DFT results

Calculations on the (112̄0) surface of Zr₂GaN (zirconium gallium nitride) (R3m) (6.4 Å thick layer) with HSE06 (remark: doubtful: it includes the strain energy of another functional's geometry) yield a specific surface energy of 1.84 J m⁻².
With r2SCAN, we obtain for the (010) surface of LaAs₂ (lanthanum arsenide) (P2₁/c) (3.4 Å thick layer) a specific surface energy of 0.77 J m⁻².